Calculated properties

| compound | space group | case | functional | remark | result |
|---|---|---|---|---|---|
| SrHN | I4mm | (110) face, 7.9 Å thick film | HISS | doubtful: the cell's symmetry or starting geometry may have kept it from a lower structure | calculated lowest direct bandgap 2.059 eV |
| InGaPAs | P2 | Pb substituting for In (site 1 of 2), 1 in 6 | DFT-HSE06 | - | calculated largest energy gap near the Fermi level 0.427 eV; calculated gap between the highest occupied and lowest unoccupied levels 0.000 eV |
| VMoNbS6 | Cm | - | r²SCAN+D3(BJ) | - | unit-cell parameter a 16.72 angstrom; unit cell dimension b 3.224 angstrom; c-axis length 6.283 angstrom; mass per unit volume 4.441 g cm⁻³; avg. NN distance r_NN 2.372 angstrom; angle β between the conventional lattice vectors a and c 107.4 ° |
| TaIr | Pmma | (001) surface, 9.6 Å film | r²SCAN+SOC | - | DOS near E_F (about ±0.4 eV) 0.798 states/eV per atom |
| La3AuAg3 | Imm2 | (100) face, 5.6 Å thick film | DFT-PBEsol | - | work function Φ 3.33 eV |
| In4GaAsSb4 | I-4m2 | (100) face, 4.5 Å thick film | DFT-PBEsol | - | IP 4.77 eV |
| Pb6SSe3Te2 | Pmm2 | Ga replacing Pb (site 1 of 6), sublattice concentration 1/24 | DFT-HSE06 | doubtful: it includes the strain energy of another functional's geometry | substitutional energy 0.87 eV |
| Nb3Ir4Zn | P4/mmm | Ru replacing Ir (next to 4 Ir and 8 Nb), sublattice concentration 1/16 | r²SCAN+rVV10 | - | substitutional energy 0.89 eV |